a-InGaZnO (In:Ga:Zn = 2:3:1), O atom (bonded to 1 In, 1 Ga and 1 Zn at 1.83 to 2.10 Å), quenched structure 5, no defects by HSE06 on r2SCAN geometries (remark: such values missed their lab check; a learned potential made the glass) → quadrupole coupling C_Q of ¹⁷O 4.89 MHz